Simulation summary

When Ba incorporated on the La sublattice in K2AcLaS4 (P2/m) (1 in every 4 substituted) is calculated with DFT (r2SCAN) (remark: doubtful: the moment doesn't fit the electron count, so bands are partly filled on this k-mesh), the net spin moment of the cell is 0.756 μB and the largest spin moment on one atom is 0.097 μB.
We ran vdW-DF2 on anatase-type TaNO (110) (9.7 Å thick film) and found that its ionization potential is 6.66 eV.